{"formula": "Ni4Pd", "sg": "I4/m", "xc": "r2SCAN+rVV10", "density [g/cm3]": 9.97, "formation energy with respect to competing phases [meV atom⁻¹]": 41, "cohesive energy Ec [eV atom⁻¹]": 4.78, "total DOS at the Fermi energy [per eV per atom]": 1.17}
{"formula": "monoclinic TiAlScO₅", "sg": "P2₁/c", "xc": "DFT (r2SCAN)", "atomic volume [Å3/atom]": 10.3}
{"formula": "tetragonal IrBa₃O₅", "sg": "P42₁2", "xc": "DFT (r2SCAN)", "atomic volume [Å3/atom]": 18.2}
{"formula": "SrCrN2", "sg": "I-42d", "xc": "DFT (r2SCAN)", "remark": "not an altermagnet", "spin polarisation of the current along its most favourable direction [%]": 0.00, "maximum altermagnetic spin splitting [eV]": 0.00, "average altermagnetic (AM) splitting of opposite-spin bands [eV]": 0.000}